Calculated properties

With r²SCAN+rVV10 with independent particles and HSE06's gap, we obtain for rhombohedral Cd3 Cl8 Mg1 (No. 166) (gap: HSE06, wavelength: 589, thickness: 500) a high-frequency dielectric constant ε<sub>∞</sub> in the independent-particle approximation of 3.28. Calculations on rhombohedral Bi1 Cl6 Li1 Mg1 (No. 146) (gap: HSE06, wavelength: 589, thickness: 500) with r²SCAN+rVV10 with independent particles and HSE06's gap yield a high-frequency dielectric constant ε<sub>∞</sub> in the independent-particle approximation of 3.71. Calculations on rocksalt BaS (gap: HSE06, wavelength: 589, thickness: 500) with r²SCAN with independent particles and HSE06's gap yield a high-frequency dielectric constant ε<sub>∞</sub> in the independent-particle approximation of 4.35. As measured, it has an electronic permittivity of 4.5 (rock-salt). Calculations on tetragonal B1 O4 Ta1 (No. 141) (gap: HSE06, wavelength: 589, thickness: 500) with r²SCAN with independent particles and HSE06's gap yield a high-frequency dielectric constant ε<sub>∞</sub> in the independent-particle approximation of 4.39. With r²SCAN with independent particles and HSE06's gap, we obtain for HfSi2PoO8 (I-4m2) (gap: HSE06, wavelength: 589, thickness: 500) a high-frequency dielectric constant ε<sub>∞</sub> in the independent-particle approximation of 3.99.